First-principles data

AlAsTa [C2]; PBEsol; ⟨d⟩ from the Al site to its 10 NNs: 2.778 angstrom